{"formula": "Cu2InAlS4", "sg": "I-42m", "xc": "DFT-r2SCAN", "nearest neighbours (Al–S) [Å]": 2.27, "nearest neighbours (Cu–S) [Å]": 2.31, "nearest neighbours (In–S) [Å]": 2.49}
{"formula": "LuNiBC", "sg": "P4/nmm, no. 129", "xc": "DFT-r2SCAN", "nearest neighbours (B–C) [Å]": 1.49, "nearest neighbours (Ni–B) [Å]": 2.07, "nearest neighbours (Lu–C) [Å]": 2.34}
{"formula": "Tl₄ScBr₇", "sg": "C2/m, no. 12", "xc": "r2SCAN+rVV10", "nearest neighbours (Sc–Br) [Å]": 2.63, "nearest neighbours (Tl–Br) [Å]": 2.96}
{"formula": "VOSe", "sg": "P3m1", "xc": "r2SCAN+rVV10", "nearest neighbours (V–O) [Å]": 1.94, "nearest neighbours (V–Se) [Å]": 2.54}
{"formula": "Al₂Si₂O₅(OH)₄", "sg": "Cc, no. 9", "xc": "r2SCAN+rVV10", "nearest neighbours (H–O) [Å]": 0.96, "nearest neighbours (Si–O) [Å]": 1.60, "nearest neighbours (Al–O) [Å]": 1.85}
{"formula": "CrAsO4", "sg": "Pnma", "xc": "r2SCAN+U", "nearest neighbours (As–O) [Å]": 1.66, "nearest neighbours (Cr–O) [Å]": 1.93}
{"formula": "Ba₂MgGa", "sg": "R3m, no. 160", "xc": "r2SCAN+rVV10", "nearest neighbours (Mg–Ga) [Å]": 2.84, "nearest neighbours (Ba–Ga) [Å]": 3.52, "nearest neighbours (Ba–Mg) [Å]": 3.56}
{"formula": "GdCuO₂", "sg": "P6₃/mmc, no. 194", "xc": "DFT-r2SCAN", "nearest neighbours (Cu–O) [Å]": 1.80, "nearest neighbours (Gd–O) [Å]": 2.33}
{"formula": "Cu₂Al₂SeS₃", "sg": "C2, no. 5", "xc": "DFT-r2SCAN", "nearest neighbours (Al–S) [Å]": 2.27, "nearest neighbours (Cu–S) [Å]": 2.30, "nearest neighbours (Al–Se) [Å]": 2.38}
{"formula": "Hg₂ZnSe₃", "sg": "Cc, no. 9", "xc": "r2SCAN+rVV10", "nearest neighbours (Zn–Se) [Å]": 2.44, "nearest neighbours (Hg–Se) [Å]": 2.65}
{"formula": "NiPd2Te6", "sg": "P-31m", "xc": "r2SCAN+rVV10", "nearest neighbours (Ni–Te) [Å]": 2.59, "nearest neighbours (Pd–Te) [Å]": 2.71}
{"formula": "2H-CuScO₂", "sg": "P6₃/mmc, no. 194", "xc": "DFT-r2SCAN", "nearest neighbours (Cu–O) [Å]": 1.82, "nearest neighbours (Sc–O) [Å]": 2.12}
{"formula": "Pb₂SeBr₂", "sg": "R-3m, no. 166", "xc": "r2SCAN+rVV10", "nearest neighbours (Pb–Br) [Å]": 3.03, "nearest neighbours (Pb–Se) [Å]": 3.08}
{"formula": "AgPdS₄", "sg": "C2/m, no. 12", "xc": "r2SCAN+rVV10", "nearest neighbours (S–S) [Å]": 2.04, "nearest neighbours (Pd–S) [Å]": 2.36, "nearest neighbours (Ag–S) [Å]": 2.57}
{"formula": "ZnTa2O6", "sg": "P42/mnm", "xc": "DFT-r2SCAN", "nearest neighbours (Ta–O) [Å]": 1.98, "nearest neighbours (Zn–O) [Å]": 2.08}
{"formula": "YbC2", "sg": "I4/mmm", "xc": "DFT-r2SCAN", "nearest neighbours (C–C) [Å]": 1.27, "nearest neighbours (Yb–C) [Å]": 2.45}